Computed values

crystal & case & functional & remark & W site-projected magnetic moment inside the PAW augmentation sphere, defect charge +2 [Bohr magnetons] & W site-projected magnetic moment inside the PAW augmentation sphere, defect charge 0 [Bohr magnetons] \\
\hline
orthorhombic Sb$_{2}$Se$_{3}$ & tungsten atom occupying an antimony lattice site ($\mathrm{W_{Sb}}$), Wyckoff 4c, CN = 5 (Se), d$_{avg}$ = 2.84 Å & r2SCAN+rVV10 & the spin is unsure; a lower state may be missing; this charge state isn't settled & 0.78 & 2.25 \\